a shorted capacitor of wurtzite Al0.67Sc0.33N (0001) between Ti-ended TiN(111) electrodes, 8 cation planes thick, ordered alloy with zigzag chains of the rarer cation, rock-salt TiN strained to fit the film, single domain, with Ga in place of all the outermost cations at its top interface, polarized away from the top interface
functional: LDA on r2SCAN+rVV10 geometries
remark: not checked against measurements; the electrode is strained by up to 5.6%; an interface reacted; carriers spilled into the film in r2SCAN+rVV10, so barriers and fields reflect a pinned band edge, not the interface
shift of the top interface's electron barrier from the stoichiometric interface's: -1.29 eV

(0001)-oriented wurtzite Al0.67Sc0.33N between shorted (111)-oriented platinum electrodes, 8 cation planes thick, ordered alloy with zigzag chains of the rarer cation, fcc Pt strained to fit the film, single domain, with 1/3 F added for each outermost cation at its top interface, polarized away from the top interface
functional: r2SCAN+rVV10
remark: not checked against measurements; an interface reacted
shift of the top interface's electron barrier from the stoichiometric interface's: 0.20 eV

a shorted capacitor of polar (Pca21) Hf0.5Zr0.5O2 (111) between Ir(111) electrodes, 6 cation planes thick, ordered alloy, fcc Ir strained to fit the film, abrupt single-domain model, polarization counted from cubic fluorite, with 1/2 O removed and 1/2 F added for each outermost cation at its top interface, polarized toward the top interface
functional: TASK on r2SCAN+rVV10 geometries
remark: not checked against measurements
shift of the top interface's electron barrier from the stoichiometric interface's: -0.25 eV

FE Hf0.5Zr0.5O2(001) (Pca2_1) between Si-terminated CoSi2(001) plates with no voltage across them, 8 cation planes thick, ordered alloy, fluorite-type CoSi2 strained to fit the film, abrupt single-domain model, polarization counted from cubic fluorite, with 1/2 N added for each outermost cation at its top interface, polarized away from the top interface
functional: TASK on r2SCAN+rVV10 geometries
remark: not checked against measurements; the electrode is strained by up to 5.1%
shift of the top interface's electron barrier from the stoichiometric interface's: -0.44 eV

slab of Pca2_1 Hf0.5Zr0.5O2(111) in contact on both sides with the (111) surface of short-circuited platinum electrodes, 6 cation planes thick, ordered alloy, fcc Pt strained to fit the film, abrupt single-domain model, polarization counted from cubic fluorite, with W in place of all the outermost cations and 1 O added for each outermost cation at its top interface, polarized away from the top interface
functional: LDA on r2SCAN+rVV10 geometries
remark: not checked against measurements; an electrode reconstructed; sensitive to spin; the film became distorted at an interface; an electrode reconstructed in the reference capacitor
shift of the top interface's electron barrier from the stoichiometric interface's: -0.12 eV

short-circuited W(110)/HfO2(001)/W(110) capacitor with a polar Pca2_1 film, 8 cation planes thick, bcc W strained to fit the film, abrupt single-domain model, polarization counted from cubic fluorite, with 1/2 O added for each outermost cation at its top interface, polarized toward the top interface
functional: r2SCAN+rVV10
remark: not checked against measurements
shift of the top interface's electron barrier from the stoichiometric interface's: -0.22 eV

short-circuited Ru(0001)/HfO2(111)/Ru(0001) capacitor with a polar Pca2_1 film, 6 cation planes thick, hcp Ru strained to fit the film, abrupt single-domain model, polarization counted from cubic fluorite, with 1/2 O added for each outermost cation at its top interface, polarized toward the top interface
functional: PBEsol on r2SCAN+rVV10 geometries
remark: not checked against measurements
shift of the top interface's electron barrier from the stoichiometric interface's: 0.44 eV